Simulation summary

elementary step H2O2_ad → 2 OH_ad on Rh(111) with a Cl precoverage of 6.0 × 10¹⁴ atoms/cm², 1.01 nm² cell | optB88-vdW//rev-vdW-DF2 (remark: the same calculation in rev-vdW-DF2 missed its lab check on clean surfaces' barriers; the saddle has no imaginary mode on a rigid slab; the saddle is mainly another motion than the bond's breaking; the clean surface's value is doubtful) | change in transition-state energy from the clean surface, with both energies relative to the gas -0.04 eV
the reaction N2H4* → 2 NH2* on Mo(110) precovered with 2.9 (CH3)3CN per nm², 1.75 nm² cell | optB88-vdW//rev-vdW-DF2 (remark: the same calculation in rev-vdW-DF2 missed its lab check on clean surfaces' barriers; the clean surface's cell may differ in width) | change in transition-state energy from the clean surface, with both energies relative to the gas 0.61 eV
elementary step BH3* ⟶ BH2* + H* on a Ru(0001) surface precovered with hexafluoroacetylacetonate at 1.3 nm⁻², 1.59 nm² cell, hfac: hexafluoroacetylacetonate | optB88-vdW//rev-vdW-DF2 (remark: the same calculation in rev-vdW-DF2 missed its lab check on clean surfaces' barriers; the clean surface's cell may differ in width) | change in transition-state energy from the clean surface, with both energies relative to the gas -0.07 eV
the reaction Ir(CH2CHCH2)(CO)3* + O* → Ir(CO)3* + CH2CH(CH2)O* on Ir(211) precovered with 7.7 O per nm², 1.82 nm² cell | RPBE//rev-vdW-DF2 (remark: the clean surface was searched harder than the layer; an earlier saddle may be higher; the clean surface's cell may differ in width; the clean surface's value is doubtful) | change in transition-state energy from the clean surface, with both energies relative to the gas 2.89 eV